First-principles data

- iron phosphide Fe3P (Fm-3m): r²SCAN intermediate principal plasma energy normalized to the largest 1, solar absorptance α_s (flat surface) 42 %, visible light transmission (VLT) at 200 nm film thickness 0.00 %, localised surface plasmon Q factor (−ε_1/ε_2) for 555 nm light 0.36, optical reflectivity at a wavelength of 555 nm 69 %, reflectance difference between polarizations at 555 nm 0 points
- Cd4OSe3 (P-43m): HSE maximum directional lattice thermal conductivity κ_lat at room temperature (BTE with HSE06 force constants) 3.33 W/mK
- SiTe2 (C2/c): AMSET without the carriers' screening of phonons (r2SCAN's bands fitted to HSE06's, with spin-orbit coupling) AMSET hole drift mobility at T = 600 K 48 cm2/V·s, peak thermoelectric power factor (PF) for holes calculated with AMSET at 600 K 6.5 μW/(cm K²), p-type Seebeck coefficient S (10¹⁹ cm⁻³, 600 K, AMSET) 292 μV K⁻¹, p-type zT_max at 600 K for an assumed κ_lat 0.33, AMSET-calculated p-type mobility at 600 K along the axis with the second-highest mobility 42 cm2/V·s, hole POP scattering rate at 600 K (undoped crystal) 58.2 per ps
- intermetallic TiCuSn (P63mc): r2SCAN+rVV10 width of the energy window where the principal components of Re ε differ in sign 0.00 eV, CIELAB chroma 4, perceptual lightness L* 71, a* (CIE 1976 L*a*b*) 3, colour coordinate b* -2, minimum plasma energy over polarizations 1.38 eV